Calculated properties

hexagonal gallium nitride, lithium on the gallium site (Li$_{\mathrm{Ga}}$), charge +1, spin 3/2, about Cs symmetry, nucleus: Ga with 4 N at 1.93 to 1.96 Å, 1.96 Å from the atom with the most spin, mean of 2 alike / r²SCAN on HSE06 geometries (remark: a lower, rearranged state exists; the ground state is unsure) / quadrupole coupling eQVzz/h of ⁶⁹Ga 10.6 MHz / net spin on the atom (in its Voronoi cell) -0.005 electrons